Computed values

Task: estimate the r²SCAN+rVV10 result for MoB(001) on a RuSb₂(101) substrate (remark: this method failed a lab check: work of separation).
Answer: work of separation 2.65 J/m²